| crystal | symmetry | system | theory | result |
|---|---|---|---|---|
| TiW2HfSi4 | Pmm2, #25 | neutral Ti_{Hf}, 32-atom simulation cell | LDA | mean density of states in a window of roughly ±0.4 eV centred on EF 0.505 states/eV per atom |
| Hf2ZrGeO8 | P2/m, #10 | neutral Ge_{Hf}, 24-atom simulation cell | HSE06@PBE | theoretical widest gap in the density of states around EF 3.940 eV; theoretical E_LUMO − E_HOMO 3.940 eV |